Calculated properties

pristine Cu(111), reaction Ru(acac)3 → Ru(acac)2* + acac* (Ru(acac)3 = tris(acetylacetonato)ruthenium), 1.48 nm² of surface per supercell | optB88-vdW//r²SCAN+rVV10 (remark: r2SCAN+rVV10 missed its lab check on barriers; a lower, reacted state exists; the saddle may be that of another motion) | activation energy E_a referenced to the adsorbed state: 0.40 eV
Si(100)-(2×1), with one H on each dimer atom, carrying the product of Si-H* + Ru(dmpd)2 → Si-Ru(dmpd)* + Hdmpd (with further changes of bonds), reaction RuH(dmpd)* + H2 → RuH2* + Hdmpd, 1.18 nm² of surface per supercell | HSE06-D3(BJ)//r²SCAN+rVV10 with a ωB97M-V cluster correction (remark: not checked against measurements; a higher saddle may lie on the way; other bonds change too; the precursor's own reaction is doubtful) | energy of the transition state with respect to the separated reactants: 1.02 eV
a-SiO2 with a surface OH coverage of 4.1 per nm², reaction O-[C3H9Si]* + TiBr4 → O-TiBr3* + [C3H9Si]Br at a full inhibitor layer of (dimethylamino)trimethylsilane (bound by SiMe3(NMe2) + H* → SiC3H9* + C2H7N; 2.8 per nm²), 1.45 nm² of surface per supercell | ωB97M-V//r²SCAN+rVV10 (remark: not checked against measurements; one patch of a glass that a learned potential made; the slab has a lower form) | energy of the transition state with respect to the separated reactants: 1.29 eV | activation energy E_a referenced to the adsorbed state: 1.85 eV | adsorbed-product state energy with respect to the isolated reactants: -0.32 eV | net reaction energy with reactants and products at infinite separation: -0.29 eV
a-HfO2 with a surface OH coverage of 6.7 per nm², tris(cyclopentadienyl)lanthanum adsorbed on a full inhibitor layer of butanethiol (bound by BuSH + OH* → C4H9S* + H2O; 3.3 per nm²), 1.19 nm² of surface per supercell | transition-state theory on HSE06-D3(BJ)//r²SCAN+rVV10 (remark: not checked against measurements; one patch of a glass that a learned potential made; with estimated vibrations) | molecular desorption activation energy from the local Arrhenius slope at 250 °C: 1.21 eV | log10 of the rate coefficient for molecular desorption in s⁻¹ at 150 °C: 4.7 | log10 of the rate coefficient for molecular desorption in s⁻¹ at 250 °C: 7.5 | log10 of the rate coefficient for molecular desorption in s⁻¹ at 350 °C: 9.4
wurtzite-type CoO(0001) surface with a bridging OH coverage of 5.7 nm⁻² (model of the native oxide of Co), reaction O-H* + Mo(NtBu)2(NMe2)2 → O-Mo(NtBu)2(NMe2)* + HNMe2 (Mo(NtBu)2(NMe2)2 = bis(tert-butylimido)bis(dimethylamido)molybdenum), 1.40 nm² of surface per supercell | HSE06-D3(BJ)//r²SCAN+rVV10 (remark: not checked against measurements) | adsorbed-product state energy with respect to the isolated reactants: -2.34 eV | net reaction energy with reactants and products at infinite separation: -1.53 eV | energy required to desorb the gaseous product: 0.81 eV
pristine W(110), reaction [C6H6N]* + HfCp2Cl2 → Cl* + [C6H6N]Hf(C5H5)2Cl* (HfCp2Cl2 = dichlorobis(cyclopentadienyl)hafnium) at a full inhibitor layer of aniline (bound by aniline → C6H6N* + ½ H2; 2.7 per nm²), less one molecule per cell,, 1.48 nm² of surface per supercell | optB88-vdW//r²SCAN+rVV10 (remark: not checked against measurements; from a constrained structure, not a true saddle) | energy of the transition state with respect to the separated reactants: 0.20 eV | activation energy E_a referenced to the adsorbed state: 1.34 eV
pristine (100) surface of TiN, reaction C4H7O2* → C3H7* + CO2 at a full inhibitor layer of butanoic acid (bound by nPrCOOH → C4H7O2* + ½ H2; 5.6 per nm²), 1.78 nm² of surface per supercell | RPBE//r²SCAN+rVV10 (remark: r2SCAN+rVV10 missed its lab check on layers' densities and losses; a higher saddle may lie on the way) | activation energy barrier: 3.52 eV
bare cubic TaN(100), distorted, reaction pyridine → C5H4N* + H* (by C-H scission, on the surface's metal atoms), 1.54 nm² of surface per supercell | optB88-vdW//r²SCAN+rVV10 (remark: r2SCAN+rVV10 missed its lab check on barriers; a structure isn't fully relaxed; its electronic state is in doubt; the ideal slab's distortion is peculiar to this cell) | activation energy E_a referenced to the adsorbed state: 1.22 eV | energy of the transition state with respect to the separated reactants: -1.05 eV
bare Ru(0001), reaction C11H19O2* + H2 → Hthd + H* at a full inhibitor layer of 2,2,6,6-tetramethyl-3,5-heptanedione (enol) (bound by Hthd → C11H19O2* + ½ H2; 1.9 per nm²), 1.57 nm² cell | RPBE//r²SCAN+rVV10 (remark: r2SCAN+rVV10 missed its lab check on layers' densities and losses; a barrierless path may exist) | activation energy E_a referenced to the adsorbed state: 0.87 eV | energy of the transition state with respect to the separated reactants: 0.75 eV | greatest barrier out of a local minimum on the reaction path: 0.73 eV
(2×1)-O/Mo(110) with 1/2 ML of O at 3-fold sites, bis(cyclopentadienyl)ruthenium adsorbed, 1.12 nm² of surface per supercell | RPBE//r²SCAN+rVV10 (remark: not checked against measurements) | molecular adsorption energy, E(surface + molecule) − E(surface) − E(molecule): 0.37 eV
OH-terminated disordered RuO2 layer on Ru(0001) at 3.8 OH/nm², modelling native ruthenium oxide, tricarbonyl(trimethylenemethane)ruthenium adsorbed on a full inhibitor layer of acetylacetone (enol) (bound by Hacac + OH* → C5H7O2* + H2O; 2.5 per nm²), 1.57 nm² of surface per supercell | optB88-vdW//r²SCAN+rVV10 (remark: not checked against measurements; its electronic state is in doubt; one patch of a glass that a learned potential made) | molecular adsorption energy, E(surface + molecule) − E(surface) − E(molecule): -1.16 eV
amorphous MoO3 with an OH density of 4.1 nm⁻², as a model of native Mo oxide, reaction Ru(EtCp)2 → C14H17Ru* + H* (by C-H scission; Ru(EtCp)2 = bis(ethylcyclopentadienyl)ruthenium) at a full inhibitor layer of 3-hexyne (bound by hexyne + H* → C6H11*; 2.7 per nm²), 1.46 nm² supercell, gas pressure 10 Pa | transition-state theory on r²SCAN+rVV10 (remark: not checked against measurements; a higher saddle may lie on the way; no saddle was found; one patch of a glass that a learned potential made; the product can fall back, so it assumes a further step that takes 1 s; the products lie above the transition state; with estimated vibrations) | log10 of the site-normalised net rate (s⁻¹) at 150 °C, parallel reactions not considered: -11.9 | log10 of the site-normalised net rate (s⁻¹) at 250 °C, parallel reactions not considered: -12.3 | log10 of the site-normalised net rate (s⁻¹) at 350 °C, parallel reactions not considered: -12.5
hydroxylated rutile SnO2(110), with 4.7 terminal OH and 4.7 bridging OH per nm², bis(ethylcyclopentadienyl)ruthenium adsorbed on a full inhibitor layer of (dimethylamino)trimethylsilane (bound by SiMe3(NMe2) + H* → SiC3H9* + C2H7N; 2.3 per nm²), less one molecule per cell,, 1.29 nm² cell | r²SCAN+rVV10 (remark: not checked against measurements; sensitive to the slab's thickness) | molecular adsorption energy, E(surface + molecule) − E(surface) − E(molecule): -0.99 eV
amorphous WO3 with 4.1 OH per nm² (a model of tungsten's native oxide), carrying the product of O-H* + RuCpEt(CO)2 → O-Ru(C5H5)(CO)2* + C2H6, H2 adsorbed, 1.46 nm² cell | HSE06-D3(BJ)//r²SCAN+rVV10 (remark: not checked against measurements; one patch of a glass that a learned potential made; the precursor's own reaction is doubtful) | molecular adsorption energy, E(surface + molecule) − E(surface) − E(molecule): -0.12 eV
bare (001) face of TiSi2 in the C54 structure (Strukturbericht notation), reaction C6H9* + H2O → hexyne + OH* at a full inhibitor layer of 3-hexyne (bound by hexyne → C6H9* + H*; 2.6 per nm²), 1.57 nm² supercell, gas pressure 10 Pa | transition-state theory on rev-vdW-DF2//r²SCAN+rVV10 (remark: r2SCAN+rVV10 missed its lab check on layers' densities and losses; the slab has a lower form; with estimated vibrations) | log10 of the site-normalised net rate (s⁻¹) at 150 °C, parallel reactions not considered: -4.4 | log10 of the site-normalised net rate (s⁻¹) at 250 °C, parallel reactions not considered: -1.4 | log10 of the site-normalised net rate (s⁻¹) at 350 °C, parallel reactions not considered: -0.1 | log10 of the site-normalised net rate (s⁻¹) at 450 °C, parallel reactions not considered: 0.2
Cu2O(100) with 5.6 bridging OH per nm² (a model of copper's native oxide), carrying the product of O-H* + WCl5 → O-WCl4* + HCl, reaction WCl4* + H2 → WHCl3* + HCl, 1.43 nm² cell | rev-vdW-DF2//r²SCAN+rVV10 (remark: not checked against measurements) | activation energy E_a referenced to the adsorbed state: 1.17 eV | energy of the transition state with respect to the separated reactants: 1.26 eV | adsorbed-product state energy with respect to the isolated reactants: 0.87 eV | net reaction energy with reactants and products at infinite separation: 1.26 eV | energy required to desorb the gaseous product: 0.39 eV